{"formula": "Li2TlAsS4", "sg": "I-42m", "case": "(100) surface, 6.6 Å film", "xc": "TM", "remark": "doubtful: it includes the strain energy of another functional's geometry", "surface energy [J/m²]": 0.3}
{"formula": "KNaO5SmTa (100) surface", "sg": "P4/nmm", "case": "film thickness 5.7 Å", "xc": "DFT-PBEsol", "surface energy [J/m²]": 0.8}
{"formula": "RuTaTiW (110) surface", "sg": "P4mm", "case": "film thickness 4.4 Å", "xc": "PET-MAD-S 1.6 (machine-learned potential)", "surface energy [J/m²]": 2.9}
{"formula": "CuPdV3 (110) surface", "sg": "I4mm", "case": "film thickness 6.4 Å", "xc": "DFT-r2SCAN", "surface energy [J/m²]": 2.3}
{"formula": "La3BiS2", "sg": "P-3m1", "case": "(11-20) surface, 6.4 Å film", "xc": "vdW-DF-C09", "remark": "doubtful: it includes the strain energy of another functional's geometry", "surface energy [J/m²]": 1.2}
{"formula": "Pb3SeSn3Te5 (110) surface", "sg": "P2/m", "case": "film thickness 11.6 Å", "xc": "MACE-MPA-0 (machine-learned potential)", "surface energy [J/m²]": 0.2}
{"formula": "C4Hf2NbV (010) surface", "sg": "C2/m", "case": "film thickness 4.7 Å", "xc": "DFT-PBEsol", "surface energy [J/m²]": 3.6}
{"formula": "FeHf4 (100) surface", "sg": "I4/m", "case": "film thickness 7.7 Å", "xc": "PET-OMat-S (machine-learned potential)", "surface energy [J/m²]": 1.6}
{"formula": "Ir3Ni (100) surface", "sg": "I4/mmm", "case": "film thickness 3.7 Å", "xc": "DFT (LDA)", "remark": "doubtful: it includes the strain energy of another functional's geometry", "surface energy [J/m²]": 3.6}
{"formula": "Ga3N2P (10-10) surface", "sg": "P31m", "case": "film thickness 5.1 Å", "xc": "PET-OMat-S (machine-learned potential)", "surface energy [J/m²]": 0.8}
{"formula": "Ba3N2OZn (110) surface", "sg": "P4/mmm", "case": "film thickness 8.6 Å", "xc": "DFT-r2SCAN", "surface energy [J/m²]": 0.4}
{"formula": "Co5Ga4Al", "sg": "P4/mmm", "case": "(110) surface, 8.0 Å film", "xc": "DFT-HSE06", "remark": "doubtful: it includes the strain energy of another functional's geometry", "surface energy [J/m²]": 1.9}
{"formula": "Al12V (001) surface", "sg": "Im-3", "case": "film thickness 3.8 Å", "xc": "DFT-r2SCAN", "surface energy [J/m²]": 1.2}
{"formula": "RbHgF2Br", "sg": "P21/m", "case": "(110) surface, 7.8 Å film", "xc": "HISS", "remark": "doubtful: it includes the strain energy of another functional's geometry", "surface energy [J/m²]": 0.1}
{"formula": "C4OTi5 (001) surface", "sg": "Immm", "case": "film thickness 22.8 Å", "xc": "DFT-PBEsol", "surface energy [J/m²]": 3.7}
{"formula": "Fe2CoNi", "sg": "R3m", "case": "(11-20) surface, 4.9 Å film", "xc": "DFT-HSE06", "remark": "doubtful: it includes the strain energy of another functional's geometry", "surface energy [J/m²]": 1.8}
{"formula": "Bi3SbTe2", "sg": "C2/c", "case": "(010) surface, 13.9 Å film", "xc": "DFT-r2SCAN", "surface energy [J/m²]": 0.2}
{"formula": "AsGa4NP2 (11-20) surface", "sg": "P3m1", "case": "film thickness 7.4 Å", "xc": "DFT-r2SCAN", "remark": "doubtful: the reference from which the result counts may be unsound", "surface energy [J/m²]": 0.4}
{"formula": "Rb2Te5 (110) surface", "sg": "C2/m", "case": "film thickness 13.5 Å", "xc": "sX-LDA", "remark": "doubtful: it includes the strain energy of another functional's geometry", "surface energy [J/m²]": 0.2}
{"formula": "Mg4AgCu", "sg": "I422", "case": "(100) surface, 16.2 Å film", "xc": "EAM (force field)", "surface energy [J/m²]": 0.6}
{"formula": "CuPdSn (001) surface", "sg": "I4/mmm", "case": "film thickness 6.8 Å", "xc": "HSEsol", "remark": "doubtful: it includes the strain energy of another functional's geometry", "surface energy [J/m²]": 0.9}
{"formula": "SnZr8 (110) surface", "sg": "I4/mmm", "case": "film thickness 6.8 Å", "xc": "DFT-HSE06", "remark": "doubtful: it includes the strain energy of another functional's geometry", "surface energy [J/m²]": 1.8}
{"formula": "IrLaOSb (100) surface", "sg": "P4/nmm", "case": "film thickness 12.6 Å", "xc": "HSEsol+SOC", "remark": "doubtful: it includes the strain energy of another functional's geometry", "surface energy [J/m²]": 1.1}
{"formula": "Ta3O7F", "sg": "Cmmm", "case": "(010) surface, 10.7 Å film", "xc": "DFT (LDA)", "remark": "doubtful: it includes the strain energy of another functional's geometry", "surface energy [J/m²]": 1.5}
{"formula": "MgSnP", "sg": "P4/nmm", "case": "(100) surface, 17.5 Å film", "xc": "DFT-HSE06", "remark": "doubtful: it includes the strain energy of another functional's geometry", "surface energy [J/m²]": 0.5}
{"formula": "As2CuLu (100) surface", "sg": "P4/nmm", "case": "film thickness 5.7 Å", "xc": "HSE03", "remark": "doubtful: it includes the strain energy of another functional's geometry", "surface energy [J/m²]": 1.4}
{"formula": "Rh2Sn3", "sg": "P63/mmc", "case": "(11-20) surface, 8.3 Å film", "xc": "r2SCAN+D3(BJ)-ATM", "surface energy [J/m²]": 1.3}
{"formula": "VMo4Ge3", "sg": "I4/mcm", "case": "(101) surface, 10.9 Å film", "xc": "vdW-DF3-opt1", "remark": "doubtful: it includes the strain energy of another functional's geometry", "surface energy [J/m²]": 2.1}
{"formula": "AuCa6Sb2 (10-10) surface", "sg": "P-62m", "case": "film thickness 7.1 Å", "xc": "PET-OMat-S (machine-learned potential)", "surface energy [J/m²]": 0.5}
{"formula": "BaPdO3", "sg": "P63mc", "case": "(11-20) surface, 5.7 Å film", "xc": "DFT-PBEsol", "surface energy [J/m²]": 0.7}
{"formula": "AuNb8 (100) surface", "sg": "I4/mmm", "case": "film thickness 14.5 Å", "xc": "optB88-vdW", "remark": "doubtful: it includes the strain energy of another functional's geometry", "surface energy [J/m²]": 2.9}
{"formula": "Br3KSr (100) surface", "sg": "Cmcm", "case": "film thickness 8.8 Å", "xc": "vdW-DF-C09", "remark": "doubtful: it includes the strain energy of another functional's geometry", "surface energy [J/m²]": 0.4}